[DFT-LDA] TaZr5N6 (space group Pm, #6), point defect As_N (next to 1 Ta and 5 Zr), substituted fraction x = 1/12 (remark: doubtful: it includes the strain energy of another functional's geometry): substitution energy = 5.6 eV
[r²SCAN+rVV10] chalcopyrite copper gallium telluride (space group I-42d, #122), point defect Cr_Ga, substituted fraction x = 1/10 (remark: doubtful: it includes the strain energy of another functional's geometry): substitution energy = 1.0 eV
[BLYP] MoP (space group P-6m2), Zn substituting for Mo, 1 in 27 (remark: doubtful: it includes the strain energy of another functional's geometry): substitution energy = 2.4 eV
[optB88-vdW] KLi2LuSb2 (space group P-3m1), Mg substituting for Li, 1 in 18 (remark: doubtful: it includes the strain energy of another functional's geometry): substitution energy = 1.1 eV